With transition-state theory on rev-vdW-DF2//r2SCAN+rVV10, we obtain for the reaction O-H* + Ru(cymene)(chd) → O-Ru(cymene)(chd·H)* (Ru(cymene)(chd) = (1,3-cyclohexadiene)(p-cymene)ruthenium) at a full inhibitor layer of (dimethylamino)trimethylsilane (bound by SiMe3(NMe2) + H* → SiC3H9* + C2H7N; 2.8 per nm²) on a-SiO$_{2}$ with an OH site density of 4.1 sites/nm² (A = 1.45 nm², P = 10 Pa) (remark: not checked against measurements; a spectator ligand has slipped on or left its metal; one patch of a glass that a learned potential made; the product can fall back, so it assumes a further step that takes 1 s; the slab has a lower form; with estimated vibrations) a log10 of the net rate per site in s⁻¹, ignoring competing reactions (150 °C) of -37.7, a log10 of the net rate per site in s⁻¹, ignoring competing reactions (250 °C) of -33.6 and a log10 of the net rate per site in s⁻¹, ignoring competing reactions (350 °C) of -30.8.